Computed values

formula  space group  method  result
LaFe3Si2  P63/mmc  DFT (r2SCAN)  ρλ along the worst axis 24.4 ×10⁻¹⁶ Ω m²; transport spin polarisation 60 %
tetragonal Sr2NiRh4As3  P-4m2, no. 115  DFT (r2SCAN)  ρλ along the worst axis 30.4 ×10⁻¹⁶ Ω m²; transport spin polarisation 29 %
tetragonal Au12Zn3Al  P4/mmm, no. 123  DFT (r2SCAN)  ρλ along the worst axis 10.5 ×10⁻¹⁶ Ω m²
monoclinic BaMg11Ag  C2/m, no. 12  DFT (r2SCAN)  ρλ along the worst axis 21.9 ×10⁻¹⁶ Ω m²
RuAgAs  P4/nmm  DFT (r2SCAN)  ρλ along the worst axis 74.6 ×10⁻¹⁶ Ω m²
tetragonal WNi9Sb2  P4/mmm, no. 123  DFT (r2SCAN)  ρλ along the worst axis 24.5 ×10⁻¹⁶ Ω m²; transport spin polarisation 22 %
Ti2Ta3W2  C2/m  DFT (r2SCAN)  ρλ along the worst axis 13.9 ×10⁻¹⁶ Ω m²
Pd7Au5  C2/m  DFT (r2SCAN)  ρλ along the worst axis 16.6 ×10⁻¹⁶ Ω m²
rhombohedral Hf3N2  R3m, no. 160  DFT (r2SCAN)  ρλ along the worst axis 22.1 ×10⁻¹⁶ Ω m²
monoclinic Ba6AuN3  P2_1/m, no. 11  r²SCAN+rVV10  ρλ along the worst axis 300 ×10⁻¹⁶ Ω m²; transport spin polarisation 14 %
monoclinic VMoRh3  C2/c, no. 15  DFT (r2SCAN)  ρλ along the worst axis 13.1 ×10⁻¹⁶ Ω m²
tetragonal CuZn6Ga  P4/mmm, no. 123  DFT (r2SCAN)  ρλ along the worst axis 8.23 ×10⁻¹⁶ Ω m²
ThPtAs  P3m1  DFT (r2SCAN)  ρλ along the worst axis 25.5 ×10⁻¹⁶ Ω m²
orthorhombic MoO2 (molybdenum dioxide)  Pnma, no. 62  r²SCAN+U  ρλ along the worst axis 438 ×10⁻¹⁶ Ω m²; transport spin polarisation 100 %
orthorhombic Sc11Ni4Cu9  Cmmm, no. 65  DFT (r2SCAN)  ρλ along the worst axis 20.8 ×10⁻¹⁶ Ω m²
rhombohedral Mg2Ta2Ir3  R-3m, no. 166  DFT (r2SCAN)  ρλ along the worst axis 23.6 ×10⁻¹⁶ Ω m²
hexagonal GdZnTl  P6_3/mmc, no. 194  DFT (r2SCAN)  ρλ along the worst axis 23.3 ×10⁻¹⁶ Ω m²; transport spin polarisation -25 %
CaCrCuAs2  I-4m2  DFT (r2SCAN)  ρλ along the worst axis 30.4 ×10⁻¹⁶ Ω m²; transport spin polarisation 100 %
monoclinic Rh2Cu5  C2/c, no. 15  DFT (r2SCAN)  ρλ along the worst axis 18.6 ×10⁻¹⁶ Ω m²
NiAgSb4  P21/c  DFT (r2SCAN)  ρλ along the worst axis 16.7 ×10⁻¹⁶ Ω m²
trigonal ZrNb3Sn2C2  P3m1, no. 156  DFT (r2SCAN)  ρλ along the worst axis 32.3 ×10⁻¹⁶ Ω m²
monoclinic Pd6AgAu  C2/m, no. 12  DFT (r2SCAN)  ρλ along the worst axis 14.2 ×10⁻¹⁶ Ω m²; transport spin polarisation 20 %
monoclinic Ca3Pt2P4  C2/m, no. 12  DFT (r2SCAN)  ρλ along the worst axis 68.4 ×10⁻¹⁶ Ω m²
La2Rh4Sn3Ge  P-4m2  DFT (r2SCAN)  ρλ along the worst axis 42.1 ×10⁻¹⁶ Ω m²
orthorhombic Ir2NbSi  Cmcm, no. 63  DFT (r2SCAN)  ρλ along the worst axis 22.0 ×10⁻¹⁶ Ω m²
tetragonal Ba2AgAu3Ge4  P-4m2, no. 115  DFT (r2SCAN)  ρλ along the worst axis 34.9 ×10⁻¹⁶ Ω m²
tetragonal La2Au3Ga4Ge  P-4m2, no. 115  DFT (r2SCAN)  ρλ along the worst axis 33.9 ×10⁻¹⁶ Ω m²
CaRhPdSn2  P4/nmm  DFT (r2SCAN)  ρλ along the worst axis 34.3 ×10⁻¹⁶ Ω m²
monoclinic La8CoAu2  C2/m, no. 12  DFT (r2SCAN)  ρλ along the worst axis 33.4 ×10⁻¹⁶ Ω m²; transport spin polarisation 14 %
La5YBi6  C2/m  r²SCAN+rVV10  ρλ along the worst axis 163 ×10⁻¹⁶ Ω m²
monoclinic CaCoP  C2/m, no. 12  DFT (r2SCAN)  ρλ along the worst axis 64.0 ×10⁻¹⁶ Ω m²
orthorhombic Y3Al11  Immm, no. 71  DFT (r2SCAN)  ρλ along the worst axis 24.6 ×10⁻¹⁶ Ω m²